First-principles data

According to PBE0-D3(BJ) on r2SCAN+rVV10 geometries, the reaction P-O + CH3OH → P-OCH3 + H-O of one molecule with one P-O bond in BPSG with an atomic ratio B:P:Si = 3:2:14 (modeled as Si28B6P4O75) (one representative bond, r = 1.59 Å, attacked atom P (neighbors O ×4), leaving atom O (neighbors P ×1, Si ×1, bond angle 129°)) (remark: the same calculation in r2SCAN+rVV10 missed its lab check on reaction energies; the glass is a bond-switching model) has an energy of the product minus that of the free molecule plus the empty glass of 0.14 eV. According to HSE06-D3//r2SCAN+rVV10, trisilylamine adsorbed on bare monoclinic HfO2(001) (coverage 0.95 × 10¹⁴ cm⁻², molecular state) (remark: not checked against measurements; the surface is metastable, as it has a lower form; at best metastable, as a reacted form is lower in r2SCAN+rVV10; a bond of the surface opens) has an E_ads (negative for stable adsorption) of -2.34 eV. According to HISS, N on O's site with added H near the interface of amorphous HfO2 on amorphous In3GaZn2O8 (0.5 Å into the amorphous In3GaZn2O8 from interface 1) (remark: one site in one model; the passivant doesn't stay bonded at the defect; includes a wider rearrangement of the stack; the same calculation in HSE06 missed its lab check) has a (+6/0) charge transition level above the VBM of amorphous In3GaZn2O8 of 1.75 eV. According to PBEsol on HSE06 geometries, the Mg–N complex (Mg_In–N_O) in c-In2O3 (charge +2, spin 1, on the In site with 6 O at a mean 2.19 Å, about C1 symmetry, nucleus: In with 5 O at 2.07 to 2.19 Å, 3.07 Å from the atom with the most spin) (remark: the isotropic part lacks core polarization) has an isotropic part of the ¹¹⁵In hyperfine interaction of -6.10 MHz and an axial hyperfine parameter b for indium-115 (with A∥ = a + 2b) of 0.70 MHz. According to rev-vdW-DF2, the reaction Mo(C6H6)2* → Mo(C6H6)* + C6H6* on Mo(321) precovered with 10.8 O per nm² (1.67 nm² cell) (remark: this method missed its lab check on clean surfaces' barriers; includes a transfer of charge that depends on the cell, and is probably overstated; an adsorbed state may be short-lived; it may split as it lands; the barrier may be far too high, as the top wasn't joined to the reactant; no saddle, as the path falls straight to the products) has a barrier along the proposed path, relative to the adsorbed reactant of 2.28 eV. At the DFT-r2SCAN level, an O atom (bonded to 1 In and 3 Zn; 2.97 Å from the defect) at an O vacancy with one H 2.6 Å away (charge -1; as H on metal; the missing O was bonded to 2 In and 2 Zn; the metals nearest to the vacant site are In at 1.6 Å, In at 1.9 Å, Zn at 2.6 Å, Zn at 2.7 Å and Zn at 2.9 Å) in amorphous In-Ga-Zn-O (In:Ga:Zn = 5:1:6) (remark: not checked against measurements; a learned potential made the glass; it may ionize in a larger cell; metals trap two of the electrons, and in HSE06 such forms are almost never as stable as charge +1; without the cell's charged background, about 0.2 eV higher per unit of positive charge; with the core hole its sign may differ) shows an initial-state oxygen 1s core-electron binding energy minus its mean value in the film without defects of -0.29 eV and a defect-induced initial-state shift in the O 1s binding energy of the same atom of -0.29 eV. At the DFT-HSE06 level, the As–Sb complex (As_Ge–Sb_Ge) in tetragonal GeO2 (ground-state configuration in each charge state) (remark: not checked against measurements) shows a ΔE^f (q = 0, hydrostatic, ΔV/V0 = -1.5%) of 403 meV, a ΔE^f (q = 0, hydrostatic, ΔV/V0 = +1.5%) of -385 meV, a formation energy at -2% (001) biaxial strain relative to the unstrained crystal, q = 0 of 615 meV, a formation energy at +2% (001) biaxial strain relative to the unstrained crystal, q = 0 of -492 meV, a ΔEf (q = 0) at -1% strain under uniaxial stress along [100] of 74 meV and a ΔEf (q = 0) at +1% strain under uniaxial stress along [100] of -79 meV. At the DFT-r2SCAN level, the Zn–Cr complex (Zn_Si–Cr_i) in c-Si (ground-state configuration in each charge state) shows a lowest principal value of the force dipole tensor at defect charge q = -1, Fermi level at the top of the valence band (positive when it dilates the crystal) of 3.9 eV, an intermediate principal value of the elastic dipole tensor (positive = expansive) for charge state -1, Fermi level at the VBM of 3.9 eV and a largest principal elastic dipole component, q = -1, Fermi level referenced to and set at the VBM (positive sign for lattice dilation) of 5.1 eV. According to DFT (LDA), Sc,W-codoped polar orthorhombic Hf0.5Zr0.5O2 (Pca2₁) with 12.5% Sc and 6.25% W on the cation sites (cell and ions relaxed to zero stress, single Hf13Zr13Sc4W2O64 SQS cell, single-domain state, 1 along the long axis, 3 along P measured from the fluorite phase) (remark: not checked against measurements) has a stiffness coefficient C11 of 373 GPa, a stiffness coefficient C22 of 382 GPa, a stiffness coefficient C33 of 373 GPa, a stiffness coefficient C23 of 127 GPa, a stiffness coefficient C13 of 114 GPa and a stiffness coefficient C12 of 147 GPa. According to optB88-vdW//rev-vdW-DF2, H2O* on Si-terminated IrSi(011) (b < a < c) at a preadsorbed Si coverage of 15.3 nm⁻² (1.57 nm² surface supercell) (remark: the same calculation in rev-vdW-DF2 missed its lab check on clean surfaces; the surface itself rearranges; the layer is metastable) has an adsorption energy (negative values indicate binding) of -0.47 eV and an E_ads − E_ads(clean surface), positive if weaker of 0.21 eV. According to DFT-HSE06, an O vacancy with added Cl near the interface of orthorhombic HfO2(100) on amorphous SiO2 (0.7 Å into the orthorhombic HfO2 from interface 1) (remark: one site in one model; a lower state of another sort isn't counted; not checked against measurements) has a ΔEr of passivation by Cl2 gas (ΔEr < 0 exothermic), EF = midgap of orthorhombic HfO2 of -0.52 eV and a passivation reaction energy (negative if exothermic) from HCl, releasing 1/2 H2 (Fermi level at mid-gap of orthorhombic HfO2) of 0.46 eV. At the DD-r2SCAN level, Re substituting for W in 2H-WSe2 (total magnetic moment 1 μB for q = 0 and 0 μB for q = -1) (remark: probably too deep) shows a (0/-1) charge transition level above the VBM of 1.40 eV and a (0/-1) charge transition level below the CBM of 0.04 eV.